Calculated properties

Task: estimate the PBEsol result for the (001) surface of Ti2MoSi6 (C222) (19.4 Å film).
Answer: near-Fermi-level density of states (DOS, window half-width ≈ 0.2 eV) 0.515 states/eV per atom

Q: What does PET-OMat-S (machine-learned potential) give for ordered Cs0.5K0.5Ba2AsBr2 (Imm2)?
A: The V/N is 41.2 Å³/atom.